Simulation summary

Within DFT (PBEsol), cubic Zr<sub>2</sub>CN (Fd-3m) is found to have a volume of 12 Å^3/atom.